Simulation summary

- the reactant complex of the gas-phase reaction Hf(MeCp)2(CH3)2 + HOSiH2OSiH2OH → Hf(OSiH2OSiH2OH)(MeCp)2(CH3) + CH4, singlet; path: direct proton transfer from the second OH; second reactant: a molecular model of a pair of neighbouring silanols; surface modeled: silica: ωB97X-D3(BJ) Hf-C distance (bond that the reaction breaks) 2.27 Å, Hf-C Mayer bond order (bond that the reaction breaks) 1.05, H-O distance (shorter bond that the reaction breaks) 0.96 Å, H-O Mayer bond order (shorter bond that the reaction breaks) 0.92, H-O distance (longer bond that the reaction breaks) 0.97 Å, H-O Mayer bond order (longer bond that the reaction breaks) 0.91
- ligand redistribution Hf(CH₃)F₃(g) + Al(CH₃)₃(g) → Hf(CH₃)₂F₂(g) + Al(CH₃)₂F(g): ωB97X-D3(BJ) Hf-C distance (new bond in the first product) 2.21 Å, Hf-C Mayer bond order (new bond in the first product) 1.02, Hirshfeld charge on the Hf in the first product 0.90 e, Al-F distance (new bond in the second product) 1.67 Å, Al-F Mayer bond order (new bond in the second product) 1.06, Hirshfeld charge on the Al in the second product 0.65 e